## Zn3SnS2Se2 [Cmmm, no. 65]
PET-MAD-S 1.6 (machine-learned potential) results
frequency of the lowest Γ-point optical mode (negative values denote imaginary frequencies): -116.0 cm⁻¹

## ordered Mg0.25Hg0.75Te0.25Se0.75 [Cm, no. 8]
PET-OMat-S (machine-learned potential) results
bulk modulus B_0: 39 GPa

## Sc-Pt-Pd compound ScPt2Pd [P4/mmm, no. 123]
r²SCAN+SOC results
N(E) within ~0.4 eV of E_F: 0.674 states/eV per atom

## C15 ZrCo2 [Fd-3m], -0.8% uniaxial strain along [001]
PBEsol results
phonon-limited in-plane resistivity ρ_ab at 300 K: 41.65 μΩ cm
phonon-limited resistivity along the c axis at 300 K: 42.18 μΩ cm
electron-phonon mass enhancement parameter λ: 0.515
electronic mean free path at T = 300 K: 2.238 nm

## lutetium scandium indium oxide (Lu2ScInO) [P4/mmm, no. 123]
MACE-MPA-0 (machine-learned potential) results
formation energy: -1.5 eV per atom

## KIBr2 [R-3m, no. 166]
MS1 results
hole effective mass m_h* harmonically averaged over directions: 1.574 m_0

## yttrium palladium rhodium germanide (YPdRhGe2) [I-4m2, no. 119]
MS-B86bl results
average volume per atom: 18 Å³/atom

## ordered Cd0.2Hg0.4Zn0.4Te [R3m, no. 160]
PBEsol results
C44: 14.30 GPa
Poisson's ratio (Hill): 0.333
longitudinal sound velocity v_l (polycrystalline): 3.135 km/s
polycrystalline transverse sound velocity: 1.567 km/s
Debye temperature from elastic wave velocities: 165.3 K

## AlB2-type CrB2 [P6/mmm], +2.25% shear strain between [1-100] and [11-20]
MS-B86bl results
magnetic moment per atom: 0.6 μB per atom

## ordered Sr0.5Ca1.5Si0.5Ge0.5O4 [C2, no. 5]
r²SCAN+D3(BJ) results
formation energy: -3.1 eV per atom

## ordered In0.5Al0.5As0.5Sb0.5 [Pmm2, no. 25]
PBEsol results
average volume per atom: 28 Å³/atom

## sodium tin zirconium sulfide (Na2SnZrS4) [P2/m, no. 10]
rSCAN results
remark: doubtful: it includes the strain energy of another functional's geometry
formation energy: -1.4 eV per atom

## Hf-Ta-Pt compound HfTaPt4 [Cmmm, no. 65]
WC results
remark: doubtful: it includes the strain energy of another functional's geometry
energy relative to the composition-weighted average of HfPt2 and TaPt2 in their I4/mmm forms: -15.75 meV atom⁻¹

## cesium gallium chloride (Cs2GaCl5) [I4mm, no. 107]
r2SCAN results
cell parameter a: 7.555 Å
cell length c: 9.736 Å
density: 3.065 g/cc
average nearest-neighbour interatomic distance: 2.620 Å
average bond length from Cs to its 10 closest atoms: 3.665 Å

## Li3TlI4 [Cmmm]
LDA results
hole effective mass m_h* harmonically averaged over directions: 0.624 m_0
max. Γ phonon freq. (computed cell): 259.6 cm⁻¹

## Li-Cu compound LiCu3 [Pm-3m, no. 221]
LAK results
formation energy: 0.0 eV per atom